- ordered Cd$_{0.8}$Hg$_{0.2}$Te (space group R3m): AM05 (remark: doubtful: it includes the strain energy of another functional's geometry) energy of formation -0.35 eV per atom
- Ce3HfO8 (space group P4/mmm): SevenNet-l3i5 (machine-learned potential) energy of formation -3.42 eV per atom